Calculated properties

## platinum(IV) oxide (PtO₂) (space group P6₃mc, hexagonal), uniaxial strain ε = -2% along [11̄00]
PBE+D3(BJ) results
energy relative to the unstrained cell: 4.767 meV/atom
uniaxial stress, positive in tension: -6.069 GPa

## lutetium scandate (LuScO₃) (space group R3m, rhombohedral), fixed InScO₃ cell
GGA-PBE results
electron effective mass: 0.88 m_e

## Pd₃GaBiS₂ (space group R3̄m, rhombohedral), (101̄0)-plane biaxial strain: +3%, cell clamped out of plane
GGA-PBEsol results
density of states within about 0.2 eV of the Fermi level: 0.436 states/eV per atom

## Fe₂Co₃Pt (space group Cmmm, orthorhombic)
PET-OMat-S (machine-learned potential) results
remark: without LO-TO splitting
highest zone-center phonon: 273 cm-1